First-principles data

With HSE06 at r2SCAN's lattice, we obtain for hydrogen at an interstitial site complexed with magnesium replacing gallium in 3C-gallium phosphide (charge 0, Cs symmetry) (remark: the cell may be too small) a H–P bond length at the defect (64-site supercell, single k-point) of 1.411 Å and a Mg–H bond length at the defect (64-site supercell, single k-point) of 1.924 Å.